Simulation summary

Crystal & Symmetry & Case & Theory & Remark & Result \\
\hline
orthorhombic Al$_{12}$W$_{2}$NbTi & Pmmm & neutral niobium on the tungsten site (Nb$_\text{W}$), 32-atom cell & r2SCAN meta-GGA & - & mean outward shift of the defect site's first shell of neighbours 0.013 Å; largest shift of a host atom 0.022 Å \\
A15 CoV$_{3}$ & - & bismuth-on-vanadium substitution (Bi$_\text{V}$), 1 in 24 & HSE06 hybrid DFT & - & substitution energy 2.28 eV \\
monoclinic In$_{6}$AuCo$_{2}$Pd & Pm & - & r2SCAN meta-GGA & - & density of states within about 0.4 eV of the Fermi level 0.527 states/eV per atom \\
rhombohedral Cu$_{2}$Ag$_{3}$ & R$\bar{3}$m & magnesium-on-silver substitution (Mg$_\text{Ag}$) (next to 12 Ag), 1 in 21 & DFT (PBEsol) & - & density of states within about 0.4 eV of the Fermi level 0.295 states/eV per atom \\
trigonal Ni$_{6}$CoGe$_{4}$ & P3m1 & neutral native germanium interstitial (Ge$_\text{i}$), 33-atom cell, from the pure elements & HSE06 hybrid DFT & doubtful: it includes the strain energy of another functional's geometry & formation energy -0.31 eV \\
tetragonal WNb$_{2}$Si$_{2}$ & P4/mbm & - & HSE06 hybrid DFT & - & density of states within about 0.2 eV of the Fermi level 0.422 states/eV per atom \\
ScPtZn & P31m & neutral C interstitial, 27-atom cell & HSE06 hybrid DFT & - & density of states within about 0.4 eV of the Fermi level 0.472 states/eV per atom \\
cubic GaRhVTi & F$\bar{4}$3m & - & r2SCAN+D3(BJ)-ATM & - & largest spin moment on one atom 2.414 μB \\